{"compound": "ordered Sn0.5Ge0.5SSe", "system": "2D slab", "method": "DFT-HSE06", "electron affinity (EA) [eV]": 5.46}
{"compound": "ordered In0.6Al0.4P", "space_group": "I-4m2", "system": "(100) face, t_film = 6.1 Å", "method": "DFT-PBE", "electron affinity (EA) [eV]": 4.89}
{"compound": "ordered Sn0.25Si0.75", "space_group": "P-3m1", "system": "(10-10) face, H-passivated thin film, t = 7.0 Å", "method": "revTPSS", "electron affinity (EA) [eV]": 3.88}
{"compound": "WSeTe", "space_group": "P63mc", "system": "sheet, 1 layer", "method": "HSEsol", "remark": "doubtful", "electron affinity (EA) [eV]": 3.08}
{"compound": "ScN", "system": "(001) film, about 14 Å thick, with In for the outermost Sc", "method": "HSE03", "remark": "doubtful: the step to a band edge, which was taken from another method's bands, may not hold here", "electron affinity (EA) [eV]": 3.36}
{"compound": "Hf3SiO8", "space_group": "Cmmm", "system": "(010) face, t_film = 9.9 Å", "method": "BLYP", "electron affinity (EA) [eV]": 4.81}
{"compound": "NbLiO3", "system": "(0001) thin film, approximately 9 Å thick, with H on the outermost Li sites", "method": "r²SCAN+rVV10", "electron affinity (EA) [eV]": 4.38}
{"compound": "In3PAsSb", "space_group": "Imm2", "system": "(100) face, t_film = 8.7 Å", "method": "DFT-r2SCAN", "electron affinity (EA) [eV]": 3.99}